Computed values

Compound	Space group	Case	Functional	Calculated band gap [eV]	expt.
MgCaO₂	Pmmn, orthorhombic	-	HSE06	5.91	-
ZrCu₂Ga	Fm3̄m, cubic	uniaxially strained by -2.25% along [111], zero transverse strain	optB88-vdW	0.00	-
HfZr₂CN₂	Immm, orthorhombic	-	r2SCAN+SOC	0.00	-
InBr2	C2/m	-	PBEsol+D4	2.07	-
NaHgSe	C2/m, monoclinic	-	LMBJ	2.13	-
stannite Cu₂ZnSiTe₄	I4̄2m, tetragonal	at 6 GPa	DD-RSH-CAM	1.34	Cu2ZnSiTe4 (tetragonal, I-42m) at ambient pressure: band gap 1.47 eV
Hf₂Nb₇	C2/m, monoclinic	-	PBEsol+DMFT	0.00	-
ordered HgS₀.₆Se₀.₄	R3m, rhombohedral	-	HSE06	0.00	-